HSE06-D3(BJ)//r2SCAN+rVV10 run on amorphous SiO2 with 4.1 OH groups per square nanometer, reaction O-H* + (O)2SiHCl* → (O)3SiH* + HCl (later ligand exchange; following O-H* + SiHCl3 → O-SiHCl2* + HCl and then O-H* + O-SiHCl2* → (O)2SiHCl* + HCl; the grafted Si is bonded to two O of the surface), 1.45 nm² cell (remark: not checked against measurements; may be largely strain; one patch of a glass that a learned potential made) finished: reaction energy (to the separated products) = 2.02 eV, reaction energy (to the adsorbed products, before desorption) = 1.79 eV, desorption energy of the gaseous product = 0.24 eV
r2SCAN+rVV10 run on otherwise hydrogen-terminated Si(001) 2x1 surface with rebonded SB-type steps, reaction GeH2(g) → GeH2* (addition to dangling bonds; the Ge atom bridges the two sites) at the two atoms of the upper terrace's last dimer (bare Si and bare Si), 4.73 nm² cell (remark: not checked against measurements) finished: reaction energy (from the separated reactants to the product) = -3.22 eV
r2SCAN+rVV10//rev-vdW-DF2 run on SiCl2* dissociation to SiCl* + Cl* at the (110) surface of molybdenum (remark: not checked against measurements) finished: reaction energy (each species adsorbed separately) = -1.50 eV
rev-vdW-DF2//r2SCAN+rVV10 run on clean ruthenium (0001) surface, reaction HfCl4 → HfCl3* + Cl*, 1.01 nm² cell (remark: not checked against measurements) finished: reaction energy (from the separated reactants to the adsorbed products) = -2.41 eV
rev-vdW-DF2//r2SCAN+rVV10 run on Pt(111) with 5.6 Cl/nm² on the terrace, etch step *PtCl2 + *Cl → PtCl3(g) (the Pt is an adatom, and takes Cl from the terrace), 1.07 nm² cell (remark: not checked against measurements; its electronic state is in doubt) finished: reaction energy (to the adsorbed products, before desorption) = -0.09 eV, reaction energy (to the adsorbed product in its lowest form found) = -0.26 eV
rev-vdW-DF2 run on CH2NH(a) → CH2(a) + NH(a) on the rhodium (111) surface (remark: not checked against measurements) finished: reaction energy (each species adsorbed separately) = -0.27 eV
RPBE//rev-vdW-DF2 run on Cu(acac)2* → Cu(CH3C(O)CHC(CH2)O)(acac)* + H* on Cu(111), acac: acetylacetonate (remark: this method puts whole depositions too far uphill) finished: reaction energy (each species adsorbed separately) = 0.60 eV
ωB97M-V//r2SCAN+rVV10 run on bare a-HfO2, etch step Br2(g) → Br (on 1 Hf) + Br (on 2 Hf and 1 O) (Br2 breaking its Br-Br bond), 1.19 nm² cell (remark: not checked against measurements; one patch of a glass that a learned potential made) finished: reaction energy (from the separated reactants to the product) = -1.19 eV
RPBE//rev-vdW-DF2 run on SiH3N(CH3)2_ad → N(CH3)2_ad + SiH3_ad on ZrSi2(021) (Si-term., c < a < b) (remark: not checked against measurements) finished: reaction energy (each species adsorbed separately) = -1.23 eV
rev-vdW-DF2//r2SCAN+rVV10 run on bare W(110), reaction [I]* + Hf(NMe2)4 → NMe2* + [I]Hf(NMe2)3 (Hf(NMe2)4 = tetrakis(dimethylamido)hafnium) at a full inhibitor layer of iodoethane (bound by EtI → C2H4* + I* + ½ H2; 2.7 per nm²), less one molecule per cell,, 1.48 nm² cell (remark: not checked against measurements; the reference layer relaxed to a lower form) finished: reaction energy (from the separated reactants to the adsorbed products) = -0.85 eV, reaction energy (from the separated reactants to the separated products) = -0.14 eV
HSE06-D3(BJ)//r2SCAN+rVV10 run on Si0.5Ge0.5(100) 2×1 with a single F bonded to each dimer atom, etch step (*Ge)SiF3 + H(g) → *Ge• + SiHF3(g) (H• breaking the last Si-Ge back bond, from the Si side; once the site has reacted with 2 F2), at a site where one Si atom starts bonded to F at 1.56, F at 1.59, F at 1.59, Ge at 2.36 Å, 1.22 nm² cell (remark: not checked against measurements; its electronic state is in doubt; one random arrangement of the alloy) finished: reaction energy (from the separated reactants to the adsorbed products, before desorption) = -2.12 eV, desorption energy of the gaseous product = 0.53 eV
rev-vdW-DF2 run on surface reaction TiCl2(ads) → TiCl(ads) + Cl(ads) on C49-TiSi2(021) with Si termination (lattice parameters a < c < b) (remark: this method puts whole depositions too far uphill) finished: reaction energy (each species adsorbed separately) = -0.32 eV
rev-vdW-DF2 run on reaction cyclo[CH(SiH2)CHCHCHCH]* → cyclo[CH(SiH)CHCHCHCH]* + H* on Si-terminated hexagonal MoSi2(10-11) (remark: not checked against measurements) finished: reaction energy (each species adsorbed separately) = -0.46 eV
optB88-vdW//rev-vdW-DF2 run on Ni(CH3)Cl* dissociation into NiCl* and CH3* on the Al/Ni-terminated NiAl(110) surface (remark: this method puts whole depositions too far uphill) finished: reaction energy (each species adsorbed separately) = 0.39 eV
HSE06-D3(BJ)//r2SCAN+rVV10 run on a-Si3N4 with 4.3 NH2/nm² and 4.3 NH/nm², reaction Ru(chd)(CO)3 → RuC9H8O3(NH2)* (in which the surface's Si-N bond parts, with what it took from the surface in brackets; Ru(chd)(CO)3 = tricarbonyl(1,3-cyclohexadiene)ruthenium), 1.16 nm² cell (remark: not checked against measurements; its edge-sharing tetrahedra may be unusually reactive; one patch of a glass that a learned potential made; the slab has a lower form) finished: reaction energy (from the separated reactants to the adsorbed products) = -0.74 eV